First-principles data

According to DFT-HSE06, Nb on Hf's site next to Sc on Hf's site in monoclinic HfO2 (P21/c) (charge -1, spin 1/2, about C1 symmetry, nucleus: O with 1 Nb at 2.04 Å and 2 Hf at 2.04 to 2.14 Å, 2.04 Å from the atom with the most spin) has a principal ¹⁷O hyperfine value (smallest in size) of -5.05 MHz, a principal ¹⁷O hyperfine value (middle in size) of 5.75 MHz, a principal ¹⁷O hyperfine value (largest in size) of 6.39 MHz and a core-polarization part of the isotropic ¹⁷O hyperfine coupling of 1.18 MHz. According to r2SCAN+rVV10, a surface N atom (bonded to 4 Ta, and to Al of the adsorbate; 0.2 Å above the adsorbate-free surface's top heavy atom) beside intact adsorbed AlMe2Cl on clean, distorted cubic TaN(100) surface (0.65 nm⁻² coverage) (remark: the thin slab distorts; the surface is metastable, as it has a lower form) has a shortest bond length N-Ta of 2.14 Å, a longest bond length N-Ta of 2.33 Å and a bond length N-Al (to the adsorbate) of 1.86 Å. According to DFT-r2SCAN, a complex of fluorine at the oxygen position and nitrogen at the oxygen position in cubic Sc$_{2}$O$_{3}$ (charge -1, C1 symmetry, atom: the defect's N, with 4 Sc as neighbours) has an on-site force constant (stiffest axis, with all other atoms held) of 22.0 eV/Å², an on-site force constant (middle axis, with all other atoms held) of 13.4 eV/Å² and an on-site force constant (softest axis, with all other atoms held) of 11.4 eV/Å². At the DFT-HSE06 level, an O vacancy with added F near the interface of Al-doped HfO$_{2}$/SiO$_{2}$ on Si(001) (0.5 Å into the amorphous SiO2 from interface 2, the first interface of SiO2 with HfO2) (remark: one site in one model; the passivant doesn't stay bonded at the defect; not checked against measurements) shows a binding energy (positive if bound) relative to a free F atom (Fermi level at mid-gap of Si) of 5.15 eV and a binding energy (positive if bound) relative to a free F atom (Fermi level at the CBM of Si) of 5.72 eV. At the DFT-PBEsol level, the band of the symmetric C-H stretch of CH3 bonded to Si (3 modes per cell) at the reacting site before the step O-SiMe3* + ZrCl4 → O-ZrCl3* + SiMe3Cl (earlier: SiMe3(NMe2) binds at O-H and loses NMe2 as HNMe2) on α-cristobalite SiO2(101) with 4.9 single silanols per nm² (1.6 nm² cell) shows a mean length of the stretching bonds of 1.104 Å. At the PBEsol ΔSCF on r2SCAN+rVV10 geometries level, a C atom (in C2H5; bonded to 3 H and C) of the adsorbed product of the step ZnEt2 → ZnEt* + Et* on clean AlN(10$\bar{1}$0) slab (1.08 nm⁻² coverage) (remark: not checked against measurements; the product may have lower forms) shows a core-level C 1s binding-energy shift (relative to C bonded to 3 H and C in gaseous ZnEt2) of -0.89 eV. According to DD-PBE0 on HSE06 geometries, tungsten at the zirconium position in baddeleyite (ZrO$_{2}$) (charge 0, spin 1, about C1 symmetry, nucleus: Zr with 7 O at 2.05 to 2.28 Å, 3.44 Å from the atom with the most spin) has a net spin on the atom (in its Voronoi cell) of 0.009 electrons. According to DFT-PBEsol, diffusion of the pair of substitutional W and a vacancy on Al sites along the Σ3 (112)[1-10] symmetric tilt grain boundary in L12 Al3Sc (remark: not checked against measurements) has a migration barrier (along [1-10]) of 2.29 eV, a migration barrier (along [11-1]) of 2.73 eV, a migration barrier in the easiest direction minus the bulk's of 0.07 eV and a migration barrier in the easiest direction minus the bulk's, plus the segregation energy of -1.03 eV. According to DFT-r2SCAN, an O atom (bonded to 1 In and 2 Ga; 3.19 Å from the defect) at an O vacancy holding two H (charge +2; as one H on metal and a hydroxyl; the missing O was bonded to 2 In and 2 Ga; nearest metals Ga at 1.9 Å, Ga at 2.4 Å, In at 2.5 Å, In at 3.0 Å and In at 3.4 Å) in amorphous multicomponent oxide with In, Ga and Zn cations in a mole ratio of 2:3:1 (remark: not checked against measurements; a learned potential made the glass; without the cell's charged background, about 0.2 eV higher per unit of positive charge; with the core hole its sign may differ) has an initial-state O 1s binding-energy shift (relative to its element's mean in the defect-free film) of 0.40 eV and an initial-state O 1s binding-energy shift (relative to the same atom without the defect) of 0.20 eV. At the LC-ωPBE-D3(BJ)/SMD//B3LYP-D4 level, the Si-O hydrolysis step in acidic wet etching of SiO$_{2}$ (modeled by the Si(OSiH$_{3}$)(OH)$_{2}$-OSiH$_{3}$ cluster) with aqueous H$_{3}$O⁺ (no additional explicit H2O molecules, 1 mol/L etchant, associative route) (remark: this method missed its lab check; with so few waters the barrier may be far off) shows a Gibbs energy barrier at 25 °C (largest rise from the reactants or any minimum reached first) of 80.5 kJ/mol and a log10 of the Eyring rate per bond in s⁻¹ (25 °C, 1 mol/L of etchant) of -1.3. At the r2SCAN+rVV10 level, an Al atom (in AlCl; bonded to Cl, and to 3 O of the surface) of the adsorbed product of the step O-H* + O-AlMeCl* → (O)2AlCl* + CH4 (earlier: AlMe2Cl monomer binds at O-H and loses Me as CH4) on amorphous Ta2O5 with 4.7 OH per nm² (coverage 0.79 per nm²) (remark: one small patch, and a learned potential made the glass; the surface is metastable, as it has a lower form; the product may have lower forms) shows a bond length Al-Cl of 2.11 Å, a shortest bond length Al-O (to the surface) of 1.75 Å, a longest bond length Al-O (to the surface) of 1.79 Å and a height above the adsorbate-free surface's top heavy atom of -0.5 Å. At the r2SCAN with half a core hole level, an O atom (neighbours Ga at 1.86 Å (which has 4 O), Ga at 1.93 Å (4 O), Ga at 1.94 Å (4 O); 2.1 Å from the defect) at an O vacancy (charge +2; the missing O was bonded to 3 Ga; nearest metals Ga at 2.0 Å, Ga at 2.2 Å, Ga at 2.3 Å, Ga at 3.2 Å and Ga at 3.9 Å) in amorphous In-Ga-O with In:Ga = 1:5 (remark: such values missed their lab check; a learned potential made the glass) shows a shift of the onset of the O K-edge absorption (relative to the same atom without the defect) of -0.29 eV and a shift of the centroid of the O K-edge absorption (relative to the same atom without the defect) of -0.34 eV. At the r2SCAN+rVV10 level, the reaction C2H5* + H* → C2H6(g) (recombinative desorption) at two neighbouring top atoms (In-C2H5 and In-H) on H-terminated InN(0001) apart from the reaction site (three-quarters of the surface atoms H-terminated, A = 1.30 nm² per cell) (remark: this method missed its lab check on barriers; its electronic state is in doubt) shows a reverse barrier (from the adsorbed products) of 1.63 eV. At the RPBE//rev-vdW-DF2 level, the reaction Cu(P(CH3)3)(acac)* → Cu(CH3C(O)CHC(CH2)O)(P(CH3)3)* + H* on Al-terminated θ-CuAl2(001) precovered with 2.7 CH3CH(CH2)CH3 per nm² (1.83 nm² cell, acac: acetylacetonate) (remark: the surface itself rearranges; a bond is so stretched that an adsorbate may be little more than its pieces; the layer rearranges into a higher form than its reference, and a lower one may exist; an adsorbed state may be short-lived; it may split as it lands; the search may have missed a lower arrangement of the layer) shows an activation barrier from the adsorbed reactant of 1.82 eV. At the r2SCAN on r2SCAN+rVV10 geometries level, intact adsorbed BuPO3H2 on hydroxylated anatase TiO2(001), with 4.7 terminal OH per nm² (coverage 0.78 per nm²) (remark: the real surface's full reconstruction is left out) shows a shift of the vacuum level by the adsorbate (relative to the adsorbate-free surface) of -0.63 eV. According to DFT-PBEsol, In at the coincidence interface of Cu(111) with Al-terminated wurtzite AlN(0001) (one solute atom per 0.72 nm², matched at 13:9 surface cells, rotated by 13.9°, AlN strained by -2.2% and -2.2%) (remark: the same calculation in r2SCAN missed its lab check; an idealized interface, with no sites tried inside the AlN; the conductor would break within itself first; includes a transfer of charge that parted faces wouldn't have) has a Rice-Wang change in the work of separation per solute atom (negative if embrittling) (solute on the AlN fracture surface) of -0.66 eV. According to rev-vdW-DF2, an ordered monolayer of the thiol C8H18S (R-SH → RS* + ½ H2, R = octyl) on unmodified NiAl (110) surface (remark: not checked against measurements; a small difference, which magnifies errors) has a reaction energy per added molecule (on going from 3.46 to 4.33 per nm², negative if favourable) of -1.6 eV. According to r2SCAN+rVV10, a bilayer of BiTeBr (Te-Bi-Br from the bottom) in AbC AcB stacking (sites labeled bottom to top, uppercase for anions and lowercase for cations) has an interlayer spacing between the facing atomic planes of 3.189 Å, an interlayer shear mode of rigid layers of 11.3 cm-1 and an interlayer breathing mode of rigid layers of 21.8 cm-1. At the DFT (LDA) level, polar orthorhombic (Pca21) Hf0.5Zr0.5O2 with Sc on 12.5% of the cation sites and compensating vacancies on 3.12% of the O sites ((001) film at +2% biaxial strain, one quasi-random Hf14Zr14Sc4O62 cell, uniform polarization reversal with the polar and spacer layers swapping roles) (remark: not checked against measurements) shows a switching barrier of 37.1 meV per formula unit, an energy of the reversed state relative to the start, with the dopants left in place of 22.4 meV per formula unit and a spontaneous polarization (half the charge switched along c) of 39.6 μC/cm². At the PBEsol ΔSCF on r2SCAN+rVV10 geometries level, an N atom (bonded to 2 C and Ta, and to W of the surface; one of 3 alike) of intact adsorbed Ta(NMe2)5 on bare W(110) (coverage 0.88 per nm²) (remark: its lab check passed, but had no case like this; partly dissociated, with a bond stretched by over 18%; at best metastable, as a reacted form is lower) shows a core-level N 1s binding energy (from the Fermi level, calibrated to one measured line) of 398.70 eV. At the HSE06 on r2SCAN geometries level, a Ga atom (bonded to 5 O; 3.35 Å from the defect) at interstitial H (charge -1; as H on metal; nearest metals In at 1.8 Å, In at 2.0 Å, Ga at 2.4 Å, Ga at 3.3 Å and Ga at 3.6 Å) in amorphous In-Ga-O with In:Ga = 2:1 (remark: such values missed their lab check; a learned potential made the glass; usually not the lowest form at this charge) shows a quadrupole coupling C_Q of ⁷¹Ga of 18.0 MHz. At the DFT-PBEsol level, a perovskite cell of 8 KTaO$_{3}$ units with 4 of its potassium atoms replaced by sodium (one quasi-random cell, stress-free, space group Pmmm) (remark: not checked against measurements; functionals give different space groups) shows a lowest zone-center optical phonon (40-atom cell, no LO-TO splitting) of 38 cm-1 and a highest zone-center optical phonon (40-atom cell, no LO-TO splitting) of 945 cm-1. According to harmonic transition-state theory on r2SCAN+rVV10//rev-vdW-DF2, HCl(ads) → Cl(ads) + H(ads) on Ru(0001) with 6.9 Cl atoms per nm² preadsorbed (slab cell with a surface area of 1.02 nm²) (remark: the same calculation in rev-vdW-DF2 missed its lab check on clean surfaces' barriers; an adsorbed state may be short-lived; the saddle is mainly another motion than the bond's breaking) has a log10 of the forward rate constant in s⁻¹ (200 °C) of 11.3, a log10 of the forward rate constant in s⁻¹ (300 °C) of 11.5 and a log10 of the forward rate constant in s⁻¹ (400 °C) of 11.7. According to RPBE on r2SCAN geometries, ruthenium diffusion by exchange with a vacancy in Ni$_{2}$Si (Pnma, orthorhombic) (substitutional on the Ni site, paired with a Ni vacancy, b < a < c setting, chemical potentials limited by the elemental phases or spontaneous vacancy formation, competing compounds neglected) (remark: the same calculation in r2SCAN missed its lab check; diffusion in real samples may be far faster) has an activation energy of diffusion with equilibrium vacancies (Ni-rich) of 2.37 eV and an activation energy of diffusion with equilibrium vacancies (Si-rich) of 1.59 eV. According to DFT-HSE06, a complex of a substitutional sulfur atom and a substitutional silicon atom in cubic diamond (C) (charge -1, spin 1/2, about Cs symmetry, nucleus: C with 4 C at 1.50 to 1.57 Å, 1.5 Å from the atom with the most spin) has a principal ¹³C hyperfine value (smallest in size) of 34.5 MHz, a principal ¹³C hyperfine value (middle in size) of 34.7 MHz, a principal ¹³C hyperfine value (largest in size) of 37.9 MHz and a core-polarization part of the isotropic ¹³C hyperfine coupling of 2.84 MHz. According to DFT-r2SCAN, Pca2₁ HfO$_{2}$ with 12.5% Sc on cation sites, compensated by vacancies on 3.12% of O sites ((001)-oriented film at 0% biaxial strain, single Hf$_{28}$Sc$_{4}$O$_{62}$ special quasirandom structure) (remark: not checked against measurements) has a lattice constant a of 5.220 Å, a lattice constant b of 5.041 Å and a lattice constant c of 5.070 Å. According to LAK ΔSCF on r2SCAN geometries, a Zn atom (neighbours O at 1.93, 1.95 and 1.98 Å; H at 1.87 Å; nearest metal Zn at 2.91 Å; 1.87 Å from the defect) at interstitial H (charge -1; as H on metal; nearest metals Zn at 1.9 Å, In at 1.9 Å, Zn at 1.9 Å, Zn at 3.2 Å and Zn at 3.2 Å) in amorphous In-Zn oxide (In:Zn = 1:2) (remark: not checked against measurements; a learned potential made the glass; usually not the lowest form at this charge; includes a lasting rearrangement of the glass; without the cell's charged background, about 0.2 eV higher per unit of positive charge) has a core-level Zn 2p binding-energy shift (relative to its element's mean in the defect-free film) of 0.23 eV. According to RPBE, diffusion of the interstitial C along the Σ3 (112)[1-10] symmetric tilt grain boundary in fluorite CoSi2 (remark: not checked against measurements; some host atoms leave their sites in the lowest form; the defect's lowest form includes an antisite, and might come apart) has a migration barrier in the easiest direction minus the bulk's of -0.23 eV and a migration barrier in the easiest direction minus the bulk's, plus the segregation energy of -0.98 eV. According to rev-vdW-DF2, the reaction CH$_{2}$C(O)CHCHCHCH* + O* → CH$_{2}$C(O)CHCHCHC* + OH* on the Pt(111) surface (remark: not checked against measurements) has a reaction energy (each species adsorbed separately) of 0.16 eV. According to DFT-r2SCAN, a Zn atom (bonded to 4 O; 3.30 Å from the defect) at interstitial H (charge -1; as H on metal; nearest metals Ga at 1.6 Å, In at 2.6 Å, Ga at 2.7 Å, Zn at 2.7 Å and Ga at 2.8 Å) in amorphous multicomponent oxide with In, Ga and Zn cations in a mole ratio of 2:1:1 (remark: not checked against measurements; a learned potential made the glass; usually not the lowest form at this charge; without the cell's charged background, about 0.2 eV higher per unit of positive charge; with the core hole its sign may differ) has an initial-state Zn 1s binding-energy shift (relative to its element's mean in the defect-free film) of -0.16 eV and an initial-state Zn 1s binding-energy shift (relative to the same atom without the defect) of -0.01 eV. At the PBEsol ΔSCF on r2SCAN geometries level, a complex of calcium at the gallium position and a gallium self-interstitial in GaN (charge 0, atom: Ca with 4 N at 2.21 to 2.26 Å, part of the defect) (remark: such values missed their lab check, which had only other elements) shows a core-level Ca 2p binding-energy shift (relative to Ca on Ga's site at charge -1) of 0.68 eV. According to rev-vdW-DF2, the transition state for diffusion of F into the Si-terminated C49-TiSi2(021) surface (axes a < c < b, the most weakly bound atom of an adsorbed layer of 9.8 F atoms/nm² (8 per cell), with the others left on the surface, between its most stable site up to 2.37 Å deep and that 2.37 to 4.73 Å deep) (remark: the real surface would probably be partly covered by its own adatoms; the saddle leads to a state with a displaced host atom) has a height of F above the clean surface's top atoms of -2.26 Å, a distance from F to the nearest Ti of 2.10 Å, a distance from F to the nearest Si of 2.42 Å, a distance from F to the nearest other F of the layer of 4.27 Å and a Bader charge of F of -0.82 e.